parallel heterobilayer of CdCl₂ on ZrSe₂ with AbC BcA stacking, stacking listed bottom to top, anions in uppercase, layers strained to a common in-plane lattice constant
functional: HSE06 on r2SCAN+rVV10 geometries
remark: not checked against measurements
calculated energy band gap: 1.22 eV

strontium-doped HfO₂, antipolar orthorhombic phase (Pbca), 6.25% of cation sites doped, 3.12% of oxygen sites vacant as compensation, epitaxial constraint: polar phase (001), biaxial strain 0%, orientation of lowest energy for this phase, 1 SQS, Hf₃₀Sr₂O₆₂
functional: PBEsol
remark: not checked against measurements
calculated energy band gap (counting any defect levels): 4.06 eV

wurtzite GaN with P on 2.08% of the anion sites, stress-free, Ga48PN47 cell, uniform polarization reversal through the layered hexagonal structure
functional: HSE06 on r2SCAN+rVV10 geometries
calculated energy band gap (at the transition state): 2.60 eV

lanthanum-doped Hf₀.₇₅Zr₀.₂₅O₂ in the polar Pca2_1 phase, La on 6.25% of cation sites with compensating V_O on 1.56% of O sites, at zero stress, one Hf₂₃Zr₇La₂O₆₃ SQS realization, spatially uniform switching, roles of polar and spacer layers exchanged
functional: HSE06 on r2SCAN+rVV10 geometries
calculated energy band gap (at the transition state): 5.42 eV

polar orthorhombic (Pca21) ZrO2 with S on 1.56% of the anion sites, stress-free, Zr32O63S cell, uniform polarization reversal through the tetragonal structure
functional: HSE06 on r2SCAN+rVV10 geometries
calculated energy band gap (at the transition state): 4.64 eV

Pca2₁ HfO₂ with Ca on 6.25% and Ta on 12.5% of the cation sites, zero pressure, single Hf₂₆Ta₄Ca₂O₆₄ SQS realization, lowest switching path found with all atoms free to move independently, 32 f.u.
functional: HSE06 on r2SCAN+rVV10 geometries
calculated energy band gap (at the transition state): 5.34 eV

calcium-doped Hf₀.₅Zr₀.₅O₂, antipolar orthorhombic phase (Pbca), 6.25% of cation sites doped, 3.12% of oxygen sites vacant as compensation, epitaxial constraint: polar phase (001), biaxial strain -2%, orientation of lowest energy for this phase, 1 SQS, Hf₁₅Zr₁₅Ca₂O₆₂
functional: HSE06 on r2SCAN+rVV10 geometries
remark: not checked against measurements
calculated energy band gap (counting any defect levels): 5.33 eV

polar orthorhombic (Pca21) ZrO2 with La on 6.25% of the cation sites and Ta on 6.25% of the cation sites, (001) film at -2% biaxial strain, one quasi-random Zr28La2Ta2O64 cell, lowest unconstrained path found for polarization reversal in 32 formula units
functional: HSE06 on r2SCAN+rVV10 geometries
calculated energy band gap (at the transition state): 5.19 eV